Compound & Symmetry & Functional & Formation energy [eV per atom] \\
\hline
Au1 Hf1 Pd1 Zr1 & P4mm, #99 & DFT (r2SCAN) & -0.6 \\
ZrMn2Ge2 & I4/mmm & DFT (r2SCAN) & -0.4 \\
Al1 Rh1 Th1 & P$\bar{6}$2m, #189 & DFT (r2SCAN) & -0.9 \\
yttrium molybdate (Y$_{2}$Mo$_{3}$O$_{12}$) & C2/c, #15 & DFT (r2SCAN) & -2.7 \\
N4 Np1 Sr4 & C2/m, #12 & r2SCAN+rVV10 & -1.1 \\
orthorhombic vanadium(III) orthophosphate & Cmcm, #63 & r2SCAN+U & -2.6 \\
Ga1 N2 S1 Sc4 & P$\bar{6}$m2, #187 & DFT (r2SCAN) & -1.7 \\
K1 Pb1 & I4$_{1}$/acd, #142 & DFT (r2SCAN) & -0.4 \\